Computed values

Calculations on a C atom (bonded to 3 H and O) of intact adsorbed MeOH on hydroxylated monoclinic HfO<sub>2</sub>(001) surface (7.6 bridging OH/nm²) (adsorbed at an areal density of 0.95/nm²) with r²SCAN ΔSCF on r²SCAN+rVV10 geometries (remark: its lab check passed, but had no case like this) yield a C 1s core-level binding energy (CLBE, from the surface's pre-adsorption vacuum level, aligned to one measured peak) of 292.15 eV.